Q: What does rVV10 give for MoNbSeTe3 in P3m1?
A: The volume is 26.1 Å³ per atom.

Task: estimate the r2SCAN result for Sc3Au5 in P4/mmm, no. 123.
Answer: density of states within about 0.2 eV of the Fermi level 0.479 states/eV per atom

Q: What does vdW-DF-cx give for PbAs in C2/m, no. 12?
A: The density of states within about 0.4 eV of the Fermi level is 0.227 states/eV per atom.

Q: What does PBEsol give for CoPd2 in C2/m, no. 12 (FM ordering)?
A: The lowest optical phonon at the zone centre (negative if imaginary) is 73.97 cm⁻¹.

Task: estimate the PBEsol result for La2N in P63mc, no. 186.
Answer: density of states within about 0.2 eV of the Fermi level 0.897 states/eV per atom

Q: What does RS-DDH give for C34H16 in P21/c, no. 14?
A: The theoretical band gap is 2.69 eV.

Q: What does HSE06 give for Ru2CoNi2Al3 in R3m, no. 160 ([1-100] axis strained uniaxially by +1%) (remark: doubtful: the cells may be in different spin or electronic states, so their differences needn't come from the stated change)?
A: The net magnetic moment is 0.42 μB per atom.

Task: estimate the optB88-vdW result for Ca2Pt2Pd2P3 in I-4m2, no. 119 (remark: doubtful: it includes the strain energy of another functional's geometry).
Answer: formation energy -0.98 eV per atom

Q: What does rev-vdW-DF2 give for TaW3S5Se3 in Cm, no. 8?
A: The formation energy is -0.87 eV per atom.

Q: What does PBEsol give for Ru3Mo3Ni2 in P4mm, no. 99?
A: The lowest optical phonon at the zone centre (negative if imaginary) is 128.2 cm⁻¹.

Task: estimate the PBEsol+D3(BJ) result for C10Br8 in P21/c (remark: doubtful: it includes the strain energy of another functional's geometry).
Answer: formation energy 0.12 eV per atom

Q: What does PBEsol give for K4Pt2Te3Se in Cm, no. 8 (ε_biax = +0.8% in the (100) plane)?
A: The theoretical smallest direct gap is 1.119 eV.

Q: What does SOGGA11-X give for AgAlZrTe4 in I-4, no. 82?
A: The theoretical smallest direct gap is 3.542 eV.

Task: estimate the r2SCAN result for NpCuPO in P4/nmm, no. 129.
Answer: density of states within about 0.2 eV of the Fermi level 0.502 states/eV per atom, spin polarisation near the Fermi level 87.24 % and largest spin moment on one atom 3.207 μB

Task: estimate the PBEsol result for HfV2CrC4 in R3m, no. 160.
Answer: density 8.356 g/cm³, mean distance to the nearest neighbour 2.092 Å, lattice constant a 3.006 Å, lattice constant c 28.98 Å and mean distance from the Hf site to its 6 nearest neighbours 2.232 Å

Task: estimate the rev-vdW-DF2 result for Ta3ReS8 in P-6m2 (+3% biaxial strain in the (0001) plane).
Answer: theoretical band gap 0.00 eV